Simulation summary

Task: estimate the rVV10 result for Hf1 Se1 Te2 [#6].
Answer: density 7.440 g/cm³, mean distance to the nearest neighbour 2.819 Å, lattice constant a 5.910 Å, lattice constant b 3.855 Å, lattice constant c 10.13 Å and β of the conventional cell 97.63 °

Task: estimate the PBEsol result for As2 Au4 Pd1 Sn1 [#71].
Answer: density 12.81 g/cm³, mean distance to the nearest neighbour 2.660 Å, lattice constant a 4.172 Å, lattice constant b 5.642 Å, lattice constant c 12.81 Å and mean distance from Au to its 9 nearest neighbours 2.840 Å

Q: What does r2SCAN give for Ag4 S2 Se3 Te1 [#8]?
A: The density is 6.828 g/cm³, the mean distance to the nearest neighbour is 2.651 Å, the lattice constant a is 12.37 Å, the lattice constant b is 5.420 Å, the lattice constant c is 8.772 Å and the β of the conventional cell is 134.7 °.

Task: estimate the r2SCAN result for Ge2 Hf2 Ti1 [#127].
Answer: density 10.21 g/cm³, mean distance to the nearest neighbour 2.648 Å, lattice constant a 6.911 Å, lattice constant c 3.748 Å and mean distance from Ge to its 9 nearest neighbours 2.740 Å

Q: What does r2SCAN+D3(BJ) give for Ni4 S1 Se6 Te1 [#8]?
A: The density is 6.628 g/cm³, the mean distance to the nearest neighbour is 2.354 Å, the lattice constant a is 9.955 Å, the lattice constant b is 7.108 Å, the lattice constant c is 7.895 Å and the β of the conventional cell is 128.8 °.

Q: What does HSE06 give for Ag1 Au1 In2 Mg2 Te6 [#1]?
A: The density is 5.531 g/cm³, the mean distance to the nearest neighbour is 2.769 Å, the lattice constant a is 7.898 Å, the lattice constant b is 7.906 Å, the lattice constant c is 7.921 Å and the mean distance from Ag to its 4 nearest neighbours is 2.799 Å.

Task: estimate the r2SCAN result for As2 Fe2 Se1 Te1 [#2].
Answer: density 7.670 g/cm³, mean distance to the nearest neighbour 2.365 Å, lattice constant a 5.985 Å, lattice constant b 6.074 Å, lattice constant c 6.100 Å and mean distance from Te to its 4 nearest neighbours 2.558 Å

In experiments on K0.5Na0.5NbO3 (alloy, monoclinic perovskite), the density is 4.54 g/cm³ (ceramic, X-ray density, X-ray diffraction).
Q: What does HSE06 give for K1 Na1 Nb2 O6 [#123]?
A: The density is 4.615 g/cm³, the mean distance to the nearest neighbour is 2.140 Å, the mean distance from K to its 12 nearest neighbours is 2.805 Å and the mean distance from Na to its 12 nearest neighbours is 2.788 Å.